First-principles data

crystal, space group, case, theory, remark, result
monoclinic HfO2, P21/c, "C on O's site next to a vacancy of O, charge 0, on the O site with 3 Hf at 2.04 to 2.14 Å and the O site with 4 Hf at 2.14 to 2.25 Å, atom: C with 4 Hf at 2.08 to 2.24 Å and 1 O at 2.69 Å, part of the defect", r²SCAN ΔSCF, such values missed their lab check, core-level C 1s binding-energy shift (relative to interstitial C at charge +4) -11.43 eV; initial-state part of the C 1s shift (relative to interstitial C at charge +4) -9.89 eV; final-state (screening) part of the C 1s shift (relative to interstitial C at charge +4) -1.54 eV
Ru(0001) with 1 ML of H in fcc sites, -, "C atom (in C9H24NO3Si, which has no bond to the surface; bonded to 2 H, C and Si) of reacted (3-aminopropyl)triethoxysilane (turned into C9H24NO3Si (with H from the slab, with no bond to the surface)), θ = 0.63 nm⁻²", r²SCAN ΔSCF on r²SCAN+rVV10 geometries, not checked against measurements; other products may be lower; the hole is probably overscreened in this small cell, "core-level C 1s binding-energy shift (relative to C bonded to 2 H, C and Si in gaseous APTES, after adding the adsorbate-free surface's work function) 0.56 eV; final-state (screening) part of the C 1s shift (relative to C bonded to 2 H, C and Si in gaseous APTES, after adding the adsorbate-free surface's work function) -1.31 eV"